## rearranged form of amorphous HfO2 with F, then modified (added HF: 6.7 per nm²), recoil ejection of HfF5 from the surface, whole-group outward normal kick of HfF5 (shared ligands counted), surface bonds 2 Hf-F + 3 F-Hf, Hf depth 1.62 Å below the highest atom, 1.19 nm² cell at 0 K
HSE06 on r2SCAN geometries results
remark: not checked against measurements; a learned potential made the glass
energy cost of removing a neutral HfF5 group with both fragment and surface held rigid: 12.62 eV